Computed values

| Crystal | Symmetry | Case | Functional | Result |
|---|---|---|---|---|
| 1L-MoSTe/1L-Mo0.25W0.75Te2 | - | - | r2SCAN+rVV10 with HSE06 band edges | conduction band step from Mo0.25W0.75Te2 to MoSTe 0.320 eV |
| Be3 Te4 Zn1 | I-42m, #121 | partner: Ag(111) | r2SCAN+rVV10 | adhesion energy per unit area on Ag(111) calculated with r2SCAN+rVV10 0.77 J/m2; r2SCAN+rVV10 wetting ratio with Ag(111) 0.33 |